Calculated properties

| compound | case | functional | remark | quadrupole coupling C_Q of ¹¹⁵In [MHz] | field-gradient asymmetry η |
|---|---|---|---|---|---|
| melt-quenched amorphous InGaZnO4 (quench rate 270 K/ps) | In atom (bonded to 6 O; 2.87 Å from the defect) at interstitial H (charge -1; as a hydroxyl; nearest metals Zn at 2.5 Å, Ga at 2.8 Å, In at 2.9 Å, Zn at 3.0 Å and Ga at 3.1 Å) | r2SCAN | such values missed their lab check, which had only other elements; a learned potential made the glass; metals trap two of the electrons, and in HSE06 such forms are almost never as stable as charge +1; includes a lasting rearrangement of the glass | 246 | 0.58 |